Simulation summary

DFT (PBEsol) predicts that tetragonal V5Cr4(110) (space group I4/mmm) (18.4 Å thick) has a surface energy of 3.06 J/m².
MS-PBEl gives tetragonal Y2SiS(101) (space group I4_1/amd) (10.1 Å thick) a theoretical band gap of 0.00 eV.
DFT (PBEsol) gives trigonal Ru3Co7Cu4 (space group P3m1) a density of states within about 0.4 eV of the Fermi level of 0.951 states/eV per atom, a spin polarisation near the Fermi level of -29.26 % and a largest spin moment on one atom of 1.675 μB.
DFT (PBEsol) gives the neutral point defect V_In (site 1 of 2) in rhombohedral CsLaIn2Br6 (space group R3) (30-atom simulation cell) a mean outward shift of the defect site's first shell of neighbours of 0.283 Å and a largest shift of a host atom of 0.334 Å.
HLE17 gives tetragonal Zr2AgIn(110) (space group P4/mmm) (4.4 Å thick) a work function of 4.26 eV.
r2SCAN meta-GGA gives orthorhombic HfCoAl2(001) (space group Cmcm) (16.5 Å thick) a density of states within about 0.2 eV of the Fermi level of 0.381 states/eV per atom.
HSE06 hybrid DFT gives Pb6S5Te (space group C2/m) a volume of 27.9 Å³ per atom.
DFT (PBEsol) predicts that the neutral point defect V_N (site 1 of 4) in monoclinic Zn3GaAlN4 (space group Cc) (36-atom simulation cell) has a net spin moment of the cell of 1 μB and a largest spin moment on one atom of 0.036 μB.
HSE06 hybrid DFT predicts that orthorhombic ordered LaAs0.8Sb0.2 (space group Immm) has a density of states within about 0.4 eV of the Fermi level of 0.074 states/eV per atom.
r2SCAN meta-GGA predicts that the point defect As_Se (3-fold site) in monoclinic RbTlCdSe2 (space group C2/m) (1 out of 12) has a theoretical widest gap near the Fermi level of 0.930 eV and a theoretical gap between filled and empty levels of 0.425 eV.
HISS gives the neutral point defect V_Te (site 3 of 3) in triclinic Sc5SbTe5 (space group P-1) (33-atom simulation cell) a density of states within about 0.4 eV of the Fermi level of 0.356 states/eV per atom.
vdW-DF-C09 gives orthorhombic Sn2Ge5Se5Te2 (space group Imm2) (remark: doubtful: it includes the strain energy of another functional's geometry) a formation energy of -0.28 eV per atom.